Crystal  Symmetry  Theory  Incompressibility [GPa]
Ti₃Nb₂C₃N₂  P-3m1  r2SCAN meta-GGA  290
KTlSe  Pbcm  r²SCAN+rVV10  22
La₂Si₇C₅N₄F₂  Cmc2₁  r2SCAN meta-GGA  188
MgHf₂Ir₄Cd  I4₁/amd  DFT (PBEsol)  211
SiPF₇  P1  r²SCAN+rVV10  9
Zr₅Zn₃  Im-3m  r2SCAN meta-GGA  103
MgSc₂S₄ thiospinel  -  r²SCAN+rVV10  78
Li₂Lu₂CO₂  R-3m  r2SCAN meta-GGA  125